DFT results

PBEsol predicts that Ni5Pd3 (P4/mmm, tetragonal) has a 300 K current-weighted mean free path of conduction electrons of 37 nm and a transport spin polarization P (majority minus minority) of 80 %.
PBEsol predicts that Co2B (Fddd, orthorhombic) has a 300 K current-weighted mean free path of conduction electrons of 6.5 nm and a transport spin polarization P (majority minus minority) of 77 %.
PBEsol predicts that YFeCo3B (P6/mmm, hexagonal) has a 300 K current-weighted mean free path of conduction electrons of 2.2 nm and a magnitude of the current spin polarization of 0.0 %.
PBEsol predicts that U3TiGe5 (P6_3/mcm, hexagonal) has a 300 K current-weighted mean free path of conduction electrons of 3.3 nm and a transport spin polarization P (majority minus minority) of -1 %.
PBEsol predicts that Fe8Al (I4/mmm, tetragonal) has a 300 K current-weighted mean free path of conduction electrons of 6.7 nm and a transport spin polarization P (majority minus minority) of 60 %.
PBEsol predicts that C15 YFe2 (Fd-3m) has a 300 K current-weighted mean free path of conduction electrons of 4.6 nm and a transport spin polarization P (majority minus minority) of 0.0 %.
PBEsol predicts that Mn2Fe3Ga3 (Pmmm) has a 300 K current-weighted mean free path of conduction electrons of 10 nm and a transport spin polarization P (majority minus minority) of 75 %.
PBEsol predicts that Fe4CoGe2 (R-3m, rhombohedral) has a 300 K current-weighted mean free path of conduction electrons of 6.5 nm and a transport spin polarization P (majority minus minority) of 45 %.
PBEsol predicts that orthorhombic Fe3B has a 300 K current-weighted mean free path of conduction electrons of 2.2 nm and a transport spin polarization P (majority minus minority) of 46 %.
PBEsol predicts that MnFeGa (Pnma, orthorhombic) has a 300 K current-weighted mean free path of conduction electrons of 8.8 nm and a transport spin polarization P (majority minus minority) of 73 %.
PBEsol predicts that Mn3CrSe8 (R-3m, rhombohedral) has a 300 K current-weighted mean free path of conduction electrons of 3.7 nm and a transport spin polarization P (majority minus minority) of -23 %.
PBEsol predicts that Mn3Ga2Al2 (C2/m, monoclinic) has a 300 K current-weighted mean free path of conduction electrons of 4.1 nm and a magnitude of the current spin polarization of 0.0 %.
PBEsol gives MnIr3 (Pm-3m, cubic) a 300 K current-weighted mean free path of conduction electrons of 4.2 nm and a magnitude of the current spin polarization of 0.0 %.
PBEsol predicts that Mn3Pd5 (Cmmm, orthorhombic) has a 300 K current-weighted mean free path of conduction electrons of 24 nm and a transport spin polarization P (majority minus minority) of 52 %.
PBEsol predicts that Co4Pt5 (I4/mmm, tetragonal) has a 300 K current-weighted mean free path of conduction electrons of 22 nm and a transport spin polarization P (majority minus minority) of 85 %.
PBEsol gives L12 Mn3Sb a 300 K current-weighted mean free path of conduction electrons of 4.3 nm and a transport spin polarization P (majority minus minority) of 8 %.